Computed values

* YSc2InN4 (space group I-4m2), +1.5% biaxial strain in the (001) plane: DFT-r2SCAN strain energy E$_{s}$ 6.100 meV/atom, mean in-plane stress (negative in compression) 5.003 GPa
* WMo5N6 (space group C2/m), +3.38% shear strain between [100] and [001]: PET-OMAD-S (machine-learned potential) strain energy E$_{s}$ 10.30 meV/atom, shear stress σ$_{s}$ 9.873 GPa